Simulation summary

wurtzite CoO(0001) with 5.7 bridging OH per nm² (a model of cobalt's native oxide) versus amorphous SiO2 with 4.1 OH per nm², initial uptake of Hf(NO3)4 with no inhibitor, precursor pressure of 10 Pa by transition-state theory on r2SCAN+rVV10 (no better than guessing on published processes) (remark: this method missed its lab check on sticking probabilities; first steps on ideal surfaces, not a film's selectivity; one patch of a glass that a learned potential made; the slab has a lower form; this approach missed its lab check on selectivity; uptake on oxidised Co may be too high) -> log10 of the uptake rate on oxidised Co over that on SiO2 (250 °C) 2.6, log10 of the uptake rate on oxidised Co over that on SiO2 (350 °C) 3.2